Simulation summary

ordered Hf0.5Zr0.5O2 (space group Pc), O-site vacancy complexed with an Al-on-Zr substitution, polar orthorhombic phase, Hf and Zr in alternate (001) planes, charge +2, spin 1/2, on the O site with 2 Hf and 2 Zr at a mean 2.19 Å, about C1 symmetry, nucleus: Hf with 6 O at 2.00 to 2.21 Å, 3.26 Å from the atom with the most spin by r2SCAN on HSE06 geometries (remark: the isotropic part lacks core polarization) -> isotropic hyperfine coupling constant of ¹⁷⁷Hf -4.07 MHz, ¹⁷⁷Hf dipolar HFC A_dip (A∥ = A_iso + 2A_dip) -0.18 MHz